Simulation summary

hydroxylated α-Al2O3(0001) slab carrying 15.3 bridging OH groups per square nanometer of surface, C atom (in C2H6Ga; bonded to 3 H and Ga; one of 2 alike) of the adsorbed product of the step O-H* + GaMe3 → O-GaMe2* + CH4, θ = 0.73 nm⁻² | PBEsol ΔSCF on r2SCAN+rVV10 geometries (remark: its lab check passed, but had no case like this; the product may have lower forms) | C 1s core-level binding energy (CLBE, from the surface's pre-adsorption vacuum level, aligned to one measured peak) 288.31 eV
pristine Mo(110), C atom (bonded to H and 2 C) of intact adsorbed HfCp2Me2, θ = 0.89 nm⁻² | r2SCAN ΔSCF on r2SCAN+rVV10 geometries (remark: its lab check passed, but had no case like this; partly dissociated, with a bond stretched by over 18%; at best metastable, as a reacted form is lower) | carbon 1s electron binding energy below the Fermi level after calibration against a single experimental peak 284.24 eV
pristine RuAl (110) facet, C atom (in C4O4W; bonded to O and W; one of 3 alike) of reacted W(CO)6 (split into C4O4W (on Al and Ru) and 2 × CO (on Ru)), θ = 1.00 nm⁻² | RPBE ΔSCF on r2SCAN+rVV10 geometries (remark: its lab check passed, but had no case like this; other products may be lower) | carbon 1s electron binding energy below the Fermi level after calibration against a single experimental peak 285.05 eV
p(2×2)-O/Ir(111) (0.25 ML, fcc hollow), C atom (bonded to 2 H and 2 C; one of 2 alike) of intact adsorbed (1,3-cyclohexadiene)(methylcyclopentadienyl)iridium, θ = 0.98 nm⁻² | PBEsol ΔSCF on r2SCAN+rVV10 geometries (remark: its lab check passed, but had no case like this; the hole is probably overscreened in this small cell) | carbon 1s electron binding energy below the Fermi level after calibration against a single experimental peak 284.46 eV
SiO2(101) (α-cristobalite, single SiOH: 4.9 nm⁻²), C atom (in C2H5F4W; bonded to 3 H and C) of the adsorbed product of the step O-WF5* + BEt3 → O-WEtF4* + BEt2F (earlier: WF6 binds at O-H and loses F as HF), θ = 0.61 nm⁻² | HSE06 ΔSCF on r2SCAN+rVV10 geometries (remark: its lab check passed, but had no case like this; the product may have lower forms) | C 1s core-level binding energy (CLBE, from the surface's pre-adsorption vacuum level, aligned to one measured peak) 290.26 eV
(-111)-oriented monoclinic HfO2 after surface hydroxylation (2.3 × 10¹⁴ terminal and 2.3 × 10¹⁴ bridging OH groups/cm²), C atom (in C6H17HfN2O; bonded to 3 H and N; one of 2 alike) of the adsorbed product of the step O-Hf(NEtMe)3* + H2O → O-Hf(NEtMe)2(OH)* + HNEtMe (earlier: Hf(NEtMe)4 binds at O-H and loses NEtMe as HNEtMe), θ = 0.76 nm⁻² | PBEsol ΔSCF on r2SCAN+rVV10 geometries (remark: its lab check passed, but had no case like this; the product may have lower forms) | C 1s core-level binding energy (CLBE, from the surface's pre-adsorption vacuum level, aligned to one measured peak) 290.71 eV
Ru(0001), with a quarter layer of O in hcp hollows (2×2), C atom (bonded to 3 H and Si; C-Si 1.87 Å) of intact adsorbed SiMe3(NMe2), coverage 0.99 per nm² | PBEsol ΔSCF on r2SCAN+rVV10 geometries (remark: its lab check passed, but had no case like this) | carbon 1s electron binding energy below the Fermi level after calibration against a single experimental peak 283.77 eV
bare Si(100), with buckled dimers (p(2×2)), C atom (bonded to 3 H and Pt; C-Pt 2.03 Å; one of 2 alike) of intact adsorbed Pt(MeCp)Me3, coverage 0.85 per nm² | PBEsol ΔSCF on r2SCAN+rVV10 geometries (remark: its lab check passed, but had no case like this; partly dissociated, with a bond stretched by over 18%; at best metastable, as a reacted form is lower; less sure, as electrons probably drifted into a level that the hole pulls down) | C 1s core-level binding energy (CLBE, from the surface's pre-adsorption vacuum level, aligned to one measured peak) 289.42 eV
β-Si3N4(0001) slab terminated by 6.0 NH2 and 6.0 NH per square nanometer of surface, C atom (in C8H8O2Ru; bonded to O and Ru; one of 2 alike) of the adsorbed product of the step Ru(chd)(CO)3 → Ru(chd)(CO)2* + CO (chd = 1,3-cyclohexadiene), θ = 0.67 nm⁻² | r2SCAN ΔSCF on r2SCAN+rVV10 geometries (remark: its lab check passed, but had no case like this; the product may have lower forms) | C 1s core-level binding energy (CLBE, from the surface's pre-adsorption vacuum level, aligned to one measured peak) 290.57 eV
gaseous isobutene, C atom (bonded to 3 H and C; one of 2 alike), free gas-phase molecule | RPBE ΔSCF on r2SCAN+rVV10 geometries | C 1s XPS binding energy on the vacuum scale with single-line experimental calibration 290.65 eV | EB(C 1s) − EB(C 1s of C bonded to 4 H in gas-phase CH4) -0.19 eV
clean NiSi(010) (Pnma setting, b the shortest axis), C atom (bonded to 3 H and N; one of 3 alike) of intact adsorbed AlH3(NMe3), θ = 0.89 nm⁻² | PBEsol ΔSCF on r2SCAN+rVV10 geometries (remark: its lab check passed, but had no case like this; the thin slab distorts; the surface is metastable, as it has a lower form; at best metastable, as a reacted form is lower; the hole is probably overscreened in this small cell) | carbon 1s electron binding energy below the Fermi level after calibration against a single experimental peak 287.39 eV
clean C54-TiSi2(001), C atom (in C4F5; bonded to F and 2 C) of reacted octafluorocyclobutane (split into F (on Ti), C4F5 (on Ti) and 2 × F (on Si and Ti)), θ = 0.64 nm⁻² | RPBE ΔSCF on r2SCAN+rVV10 geometries (remark: its lab check passed, but had no case like this; the thin slab distorts; the surface is metastable, as it has a lower form; other products may be lower) | carbon 1s electron binding energy below the Fermi level after calibration against a single experimental peak 285.82 eV
bare Rh(111), C atom (in C6H18N3Sn; bonded to 3 H and N; one of 6 alike) of reacted Sn(NMe2)4 (split into C6H18N3Sn (on Rh) and C2H6N (on Rh)), coverage 1.01 per nm² | PBEsol ΔSCF on r2SCAN+rVV10 geometries (remark: its lab check passed, but had no case like this; other products may be lower) | carbon 1s electron binding energy below the Fermi level after calibration against a single experimental peak 285.07 eV
gaseous tris(methylcyclopentadienyl)yttrium (Y(MeCp)3), C atom (bonded to H, 2 C and Y; C-C 1.41 Å, C-Y 2.72 Å; one of 6 alike), free gas-phase molecule | r2SCAN ΔSCF on r2SCAN+rVV10 geometries (remark: its lab check passed, but lacked some of these elements) | C 1s XPS binding energy on the vacuum scale with single-line experimental calibration 289.30 eV | EB(C 1s) − EB(C 1s of C bonded to 4 H in gas-phase CH4) -1.54 eV | C 1s XPS shift due to initial-state effects, relative to C with 4 bonded H neighbors in CH4 vapor 0.27 eV | core-hole screening part of the C 1s CLS relative to C coordinated to 4 H in an isolated CH4 molecule -1.81 eV